{"compound": "unsupported 8-cation-layer HfO2 (-101) slab cleaved from the monoclinic P21/c phase", "system": "with 1 × (O replaced by 2 Cl) on each face per 35 Å² cell", "method": "r²SCAN+rVV10", "remark": "not checked against measurements", "surface energy σ (mean of both faces, relative to the crystal and free HCl and H2O at 0 K) [J/m²]": 0.75, "energy with respect to the bulk monoclinic (P21/c) phase and isolated HCl and H2O molecules at 0 K [meV per cation]": 203.8, "reaction energy ΔEr of the pristine film with HCl, releasing H2O, per O replaced by 2 Cl (negative if favourable) [eV]": -2.375, "absolute vacuum-level difference between the two surfaces [eV]": 0.00, "ionization energy shift with respect to the bare film (referenced to the bulk band edge, average of both faces) [eV]": 1.94}
{"compound": "CuAl", "space_group": "C2/m", "system": "(201) surface, outer planes as cut: Cu2/Cu/AlCu/Al at depths of 0.0/0.1/0.7/0.8 Å, axes: 12.1 × 4.1 × 6.9 Å", "method": "rev-vdW-DF2", "remark": "not checked against measurements", "surface energy σ (at mid-range chemical potentials) [J/m²]": 1.92, "surface energy σ (Al-poor limit) [J/m²]": 1.87, "surface energy σ (Al-rich limit) [J/m²]": 1.97}
{"compound": "NiSi2", "system": "(331) surface, fluorite structure, unreconstructed, terrace ending in a whole Si-Ni-Si layer, vicinal to (111), third lowest-energy edge termination in PBEsol at midway chemical potentials, whose least coordinated atom is Si with 4 neighbours, with 1 more Si atom per period than the crystal and its terraces would have", "method": "LDA on rescaled PBEsol geometries", "remark": "not checked against measurements", "surface energy σ (chemical potentials midway between the pure elements' limits) [J/m²]": 1.71}
{"compound": "free-standing Hf0.5Zr0.5O2 slab (parent phase: non-polar orthorhombic Pbcn, orientation: (011), cation layers: 12)", "system": "indexed on a 4.9 × 5.7 × 5.2 Å cell, Hf and Zr in alternate planes, bare", "method": "LDA on r²SCAN+rVV10 geometries", "remark": "not checked against measurements", "surface energy σ (mean of both faces) [J/m²]": 1.76, "excess energy over the monoclinic bulk crystal (space group P21/c) [meV per cation]": 544.7, "E(parent bulk) − E(monoclinic P21/c bulk) [meV per cation]": 194.4, "absolute vacuum-level difference between the two surfaces [eV]": 0.37}
{"compound": "unsupported 6-cation-layer ZrO2 (100) slab cleaved from the monoclinic P21/c phase", "system": "2×1 cell, bare", "method": "r²SCAN+rVV10", "remark": "not checked against measurements", "surface energy σ (mean of both faces) [J/m²]": 1.95, "excess energy over the monoclinic bulk crystal (space group P21/c) [meV per cation]": 562.1, "absolute vacuum-level difference between the two surfaces [eV]": 0.00}
{"compound": "wurtzite GaN (10-10) slab model (space group P63mc, 6 cation layers, no substrate)", "system": "at -2% biaxial strain, bare", "method": "r²SCAN+rVV10", "remark": "not checked against measurements", "surface energy σ (mean of both faces, relative to the equally strained crystal) [J/m²]": 2.24, "energy relative to the bulk wurtzite (P63mc) phase without strain [meV per cation]": 391.2, "energy of the equally strained crystal that it was cut from relative to the bulk wurtzite (P63mc) phase without strain [meV per cation]": 21.6, "absolute vacuum-level difference between the two surfaces [eV]": 0.00}
{"compound": "a free-standing (110) film of 4 cation layers cut from rutile (P42/mnm) TiO2", "system": "2×1 cell, with 2 × (O replaced by NH) on each face per 38 Å² cell", "method": "HSE06 on r²SCAN+rVV10 geometries", "remark": "not checked against measurements", "surface energy σ (mean of both faces, relative to the crystal and free NH3 and H2O at 0 K) [J/m²]": 1.31, "reaction energy relative to the bare film per O replaced by NH, with NH3 consumed and H2O released (negative if favorable) [eV]": 0.991}
{"compound": "wurtzite AlN (11-20) slab model (space group P63mc, 10 cation layers, no substrate)", "system": "with 1 HCl taken up on each face per 27 Å² cell", "method": "r²SCAN on r²SCAN+rVV10 geometries", "remark": "not checked against measurements", "surface energy σ (mean of both faces, relative to the crystal and free HCl at 0 K) [J/m²]": 0.84, "energy relative to bulk wurtzite (P63mc) and isolated HCl at 0 K [meV per cation]": 139.5, "ΔE per adsorbed HCl with respect to the clean film (negative when adsorption is favored) [eV]": -2.842}
{"compound": "Rh2Si", "space_group": "Pnma", "system": "(001) surface, outer planes as cut: Si/Rh/Rh/Si at depths of 0.0/0.7/1.5/2.1 Å, axes: 5.5 × 3.9 × 7.4 Å", "method": "optB88-vdW//rev-vdW-DF2", "remark": "not checked against measurements", "surface energy σ (at mid-range chemical potentials) [J/m²]": 2.39}
{"compound": "Ni2Si", "space_group": "Pnma", "system": "(001) surface, outer planes as cut: Si/Ni/Ni/Si at depths of 0.0/0.6/1.3/1.9 Å, axes: 5.0 × 3.7 × 7.0 Å", "method": "RPBE//rev-vdW-DF2", "remark": "not checked against measurements", "surface energy σ (at mid-range chemical potentials) [J/m²]": 1.85}
{"compound": "CuAl2", "space_group": "I4/mcm", "system": "(110) surface, outer planes as cut: Al/Cu2/Al/Al2 at depths of 0.0/0.8/1.6/2.9 Å, axes: 6.0 × 6.0 × 4.9 Å", "method": "optB88-vdW//rev-vdW-DF2", "remark": "not checked against measurements", "surface energy σ (at mid-range chemical potentials) [J/m²]": 1.17}
{"compound": "Ru", "space_group": "P6_3/mmc", "system": "(40-43) surface, unreconstructed, terrace ending in a close pair of planes, vicinal to (10-11), second lowest-energy edge termination in PBEsol, whose least coordinated atom is Ru with 6 neighbours", "method": "LDA on rescaled PBEsol geometries", "remark": "not checked against measurements", "surface energy σ [J/m²]": 3.78}